First-principles data

[ωB97X-D3(BJ)] gaseous [(TaCl5)2]⁻, doublet, anion of: tantalum pentachloride dimer: minimum Hirshfeld atomic charge q(Ta) = 0.35 e, maximum Ta partial atomic charge (Hirshfeld) = 0.54 e, minimum Hirshfeld atomic charge q(Cl) = -0.27 e, maximum Cl partial atomic charge (Hirshfeld) = -0.10 e, min. Hirshfeld spin on one Ta atom = 0.01, maximum Hirshfeld spin population ρs(Ta) = 0.76